Computed values

Crystal & Space group & Theory & Magnetization M [μ_B/atom] \\
\hline
Ag5CuB10O18 & P21 & r2SCAN meta-GGA & 0.00 \\
Sc7HfW11SbO48 & P1 & r2SCAN meta-GGA & 0.00 \\
Co15 Ge2 Si3 & Immm, #71 & r2SCAN meta-GGA & 1.07 \\
In1 K1 La1 Na1 Pb4 & P4/mmm, #123 & r2SCAN meta-GGA & 0.00 \\
Ba1 Mo6 N39 Ti30 & P-31m, #162 & GGA-PBEsol & 0.00 \\
O11 Sr4 Ta2 Zn2 & Cm, #8 & r2SCAN meta-GGA & 0.00 \\
Sc2Zr5GeSe14 & P1 & r2SCAN meta-GGA & 0.00 \\
Fe3 Li1 Rh4 & Im-3m, #229 & r2SCAN meta-GGA & 1.68 \\
mu-Ta$_{7}$Fe$_{6}$ & - & r2SCAN meta-GGA & 0.00 \\
Au1 Ca3 N1 & Pm-3m, #221 & r2SCAN+rVV10 & 0.00 \\
ThFeP & P63/mmc & r2SCAN meta-GGA & 0.00 \\
As1 Ba4 La1 S16 Sr12 & I4/m, #87 & r2SCAN+rVV10 & 0.00 \\